First-principles data

1. lone Cl ad-atom on Cu(111): transition-state theory on r2SCAN+rVV10 (remark: this method missed its lab check on barriers) adatom hop rate per path along the easy diffusion direction at 25 °C 8.3e+10 s⁻¹